Within DFT (r2SCAN), Mn5Co6Al (space group Cmmm) is found to have a total magnetic moment per atom of 1.67 μ_B/atom.
Within r²SCAN+rVV10, AgIn2AsSe2 (space group No. 119) is found to have a total magnetic moment per atom of 0.00 μ_B/atom.
Rb3Au3Sb2 (space group R-3m) was studied in r²SCAN+rVV10, where its total magnetic moment per atom equals 0.00 μ_B/atom.
Within DFT (r2SCAN), Ho4BS3 (space group Cmmm) (remark: 4f moments left out) is found to have a total magnetic moment per atom of 0.00 μ_B/atom.
RbCu4Se3 (space group No. 123) was studied in DFT (r2SCAN), where its total magnetic moment per atom equals 0.00 μ_B/atom.
Within DFT (r2SCAN), Ti4TaRe (space group No. 123) is found to have a total magnetic moment per atom of 0.00 μ_B/atom.
ordered ZnSnSb1.5P0.5 (space group No. 5) was studied in r²SCAN+rVV10, where its total magnetic moment per atom equals 0.00 μ_B/atom.
rock-salt SrSe (space group Fm-3m) was studied in DFT (r2SCAN), where its total magnetic moment per atom equals 0.00 μ_B/atom.
CoV2F9 (space group No. 164) was studied in DFT (r2SCAN), where its total magnetic moment per atom equals 0.00 μ_B/atom.
Within r²SCAN+U, CrGeSbO6 (space group No. 113) is found to have a total magnetic moment per atom of 0.00 μ_B/atom.
Tb4ZnSi3 (space group No. 25) was studied in DFT (r2SCAN) (remark: 4f moments left out; the magnetic order is undecided), where its total magnetic moment per atom equals 0.13 μ_B/atom.
Within DFT (r2SCAN), Mg3Nb6O11 (space group No. 164) is found to have a total magnetic moment per atom of 0.00 μ_B/atom.
Cr3Ir7 (space group No. 38) was studied in DFT (r2SCAN), where its total magnetic moment per atom equals 0.00 μ_B/atom.
Within DFT (r2SCAN), Ca5Ga2N4 (space group No. 64) (remark: the magnetic order is undecided) is found to have a total magnetic moment per atom of 0.06 μ_B/atom.
Within DFT (r2SCAN), Ag2ZrTeO6 (space group No. 146) is found to have a total magnetic moment per atom of 0.00 μ_B/atom.
Within r²SCAN+U, Ca2VO3 (space group No. 12) is found to have a total magnetic moment per atom of 0.00 μ_B/atom.